Calculated properties

formula & system & functional & remark & log10 of an upper bound on the rate constant in s⁻¹ (300 °C, in 100 Pa of N2) \\
\hline
gas-phase reaction IrCl3 → IrCl2 + Cl & - & a collision-limit estimate on ωB97M(2)//PBE0-D3(BJ) with Lindemann falloff & not checked against measurements; spin-orbit coupling is treated only roughly & -9.6 \\
gas-phase reaction cyclo[C(CHCHO)CHCHCHCH] → cyclo[C(CHCO)CHCHCHCH] + H & - & a collision-limit estimate on CCSD(T)//PBE0-D3(BJ) with Lindemann falloff & not checked against measurements & -12.5 \\
the gas-phase reaction RuCl3 → RuCl2 + Cl & - & a collision-limit estimate on CCSD(T)//PBE0-D3(BJ) with Lindemann falloff & not checked against measurements; the program warned about an electronic state; spin-orbit coupling is treated only roughly & -8.0 \\
gas-phase reaction CF2C(OH)CHC(CF3)OH → CF2C(O)CHC(CF3)OH + H & - & a collision-limit estimate on ωB97M(2)//PBE0-D3(BJ) with Lindemann falloff & not checked against measurements & -10.7 \\
the gas-phase reaction CH3C(CH3)NCHCH2 → CH3C(CH2)NCHCH2 + H & - & a collision-limit estimate on ωB97M(2)//PBE0-D3(BJ) with Lindemann falloff & not checked against measurements & -16.7 \\
the gas-phase reaction Co(Me-amd)2 → Co(Me-amd) + Me-amd & Me-amd: N,N'-dimethylacetamidinate & a collision-limit estimate on ωB97M(2)//PBE0-D3(BJ) with Lindemann falloff & not checked against measurements; a ground state's spin is unsure & -15.4 \\
gas-phase reaction CH2CNCCH → CHCNC + CH2 & - & a collision-limit estimate on r2SCAN-D4//PBE0-D3(BJ) with Lindemann falloff & not checked against measurements; the products need a change of spin & -18.6 \\